{"compound": "bare rutile TiO2(110)", "system": "surface Ti atom (bonded to 5 O, and to Cl of the adsorbate; 1.3 Å below the adsorbate-free surface's top heavy atom; one of 3 alike) beside the adsorbed product of the step TiCl4 → TiCl3* + Cl*, coverage 0.87 per nm²", "method": "HSE06 ΔSCF on r²SCAN+rVV10 geometries", "remark": "its lab check passed, but had no case like this; the product may have lower forms; less sure, as electrons probably drifted into a level that the hole pulls down; less sure for a transition metal in a compound", "core-level Ti 2p3/2 binding-energy shift (relative to the substrate's own line) [eV]": 0.17}
{"compound": "bare C54-TiSi2(001)", "system": "surface Ti atom (bonded to 8 Si, and to I of the adsorbate; level with the adsorbate-free surface's top heavy atom; one of 4 alike) beside reacted SiI4 (split into Si (on Si and Ti) and 4 × I (on Ti)), coverage 0.64 per nm²", "method": "PBEsol ΔSCF on r²SCAN+rVV10 geometries", "remark": "its lab check passed, but had no case like this; the thin slab distorts; the surface is metastable, as it has a lower form; other products may be lower", "core-level Ti 2p3/2 binding-energy shift (relative to the substrate's own line) [eV]": 0.63}
{"compound": "clean (100) surface of TiN", "system": "surface Ti atom (bonded to 5 N, and to O of the adsorbate; 0.3 Å above the adsorbate-free surface's top heavy atom) beside intact adsorbed MoOCl4, surface concentration Γ = 0.86 nm⁻²", "method": "RPBE ΔSCF on r²SCAN+rVV10 geometries", "remark": "its lab check passed, but had no case like this; partly dissociated, with a bond stretched by over 18%; may be in another magnetic state; may include a change of magnetic state", "core-level Ti 2p3/2 binding-energy shift (relative to the substrate's own line) [eV]": 0.27}